Computed values

- NaTl (Fd-3m): r2SCAN states at the Fermi level 0.26 per eV per atom
- CoNiPt (I4mm): r2SCAN resistivity times mean free path along worst axis 12.8 ×10⁻¹⁶ Ω m², spin polarisation of current 47 %
- Nd4Al2O9 (P21/c): r2SCAN electron density of states mass 0.53 m_e, effective density of conduction states at 300 K 9.7e+18 per cm³, distance to the next conduction band 0.72 eV, hole mass 6.5 m_e, hole density of states mass 6.4 m_e, effective density of valence states at 300 K 4.1e+20 per cm³
- Pd<sub>4</sub>Zn<sub>8</sub>In (Pmm2): r2SCAN energy of formation -0.34 eV/atom